Simulation summary

gas-phase DEA reaction Mg(SiH<sub>3</sub>)Cl + e⁻ → Mg(SiH<sub>3</sub>)⁻ + Cl by ωB97M-V//ωB97X-D3(BJ) (remark: not checked against measurements) -> 0 K thermochemical limit for the reaction 3.62 eV